First-principles data

Sc4HfN4 (space group R-3m)
functional: GGA-PBEsol
remark: without LO-TO splitting
highest zone-center phonon frequency: 576 cm⁻¹

CsCaInBr$_{6}$ (space group P312)
functional: PET-OMat-S (machine-learned potential)
remark: without LO-TO splitting
highest zone-center phonon frequency: 202 cm⁻¹

BaMgAl2Si (space group Imm2)
functional: PET-OMAD-S (machine-learned potential)
remark: without LO-TO splitting
highest zone-center phonon frequency: 339 cm⁻¹

BaMg$_{2}$S$_{3}$ (space group Immm)
functional: MACE-MPA-0 (machine-learned potential)
remark: without LO-TO splitting
highest zone-center phonon frequency: 297 cm⁻¹